Calculated properties

When wurtzite gallium phosphide (101̄0) (d_slab = 6.7 Å) is calculated with HSE06@PBE, the ionization potential is 5.78 eV. Measurements on GaP (F-43m) find an ionisation energy of 5.83 eV (photothreshold). We ran DFT-LDA on Se substituting for Br in a sheet of Y2C2IBr (1 in 4) and found that its lattice constant a is 3.775 Å, its lattice constant b is 6.918 Å, its height between the outermost atoms is 6.717 Å, its mean distance from the doped site to its 3 nearest neighbours is 2.744 Å and its change in area per atom is 0.674 %. When antifluorite potassium selenide (111) (d_slab = 12.9 Å) is calculated with PBE+D3 (remark: doubtful: it includes the strain energy of another functional's geometry), the surface energy is 0.24 J/m2. We ran PBE+D3(BJ) on a 2D form of ordered Hf₀.₅Zr₀.₅O₂ (C2/m, no. 12) (1-layer slab) and found that its mean distance to the nearest neighbour is 2.103 Å, its height between the outermost atoms is 1.937 Å, its lattice constant a is 3.249 Å and its lattice constant b is 5.628 Å.